Within DFT (r2SCAN), ordered Sr$_{0.5}$Ca$_{1.5}$Pb$_{3}$Ga (space group R3m) is found to have a cell volume per atom of 29.9 A^3/atom.

Within DFT-PBEsol, Pd$_{2}$HfGe$_{2}$ (space group I4/mmm) is found to have a cell volume per atom of 16.5 A^3/atom.